Q: What does DFT (PBEsol) give for tetragonal K2CdGeSe4 in I-4?
A: The volume is 29.9 A^3/atom.